{"formula": "Ta6Al7", "case": "(10-11)-oriented slab, about 13 Å thick, with Ge for the outermost Al", "xc": "DFT-HSE06", "work function [eV]": 3.91}